First-principles data

r2SCAN meta-GGA run on niobium boride (Nb2B3) [Cmcm], nickel incorporated on the niobium sublattice (Ni_Nb) (12-fold site), 25% Ni doping finished: average DOS within approximately ±0.4 eV of the Fermi level = 0.357 states/eV per atom
optB86b-vdW run on MgLa2Al7 [P-4m2] finished: average DOS within approximately ±0.4 eV of the Fermi level = 0.473 states/eV per atom
HSE06 hybrid DFT run on Ge1 P3 Se4 Y8 [R-3m], chlorine incorporated on the phosphorus sublattice (Cl_P), substitution level 1/6 finished: average DOS within approximately ±0.4 eV of the Fermi level = 0.287 states/eV per atom
optB88-vdW run on tantalum niobium molybdenum selenide (Ta2NbMoSe8) [P-6m2], bismuth incorporated on the tantalum sublattice (Bi_Ta), 16.7% Bi doping finished: average DOS within approximately ±0.4 eV of the Fermi level = 0.489 states/eV per atom
r²SCAN+rVV10 run on B2 TiCo finished: average DOS within approximately ±0.4 eV of the Fermi level = 0.639 states/eV per atom, DOS spin polarization near EF = 63.96 %, largest local magnetic moment (spin contribution) = 1.373 μ_B
r²SCAN+SOC run on Y3PtAl3Ge2 [P-62m], neutral Ge vacancy, 27-atom cell finished: average DOS within approximately ±0.4 eV of the Fermi level = 0.370 states/eV per atom
DFT (PBEsol) run on Cu3Zn [Pm-3m], Ni substituting for Cu, 1 in 24 finished: average DOS within approximately ±0.4 eV of the Fermi level = 0.302 states/eV per atom
r²SCAN+rVV10 run on intermetallic MnFeNiGa [F-43m], aluminum incorporated on the gallium sublattice (Al_Ga), substitution level 1/8 finished: average DOS within approximately ±0.4 eV of the Fermi level = 0.613 states/eV per atom, DOS spin polarization near EF = 57.76 %, total spin moment ms of the cell = 32.71 μ_B, largest local magnetic moment (spin contribution) = 3.209 μ_B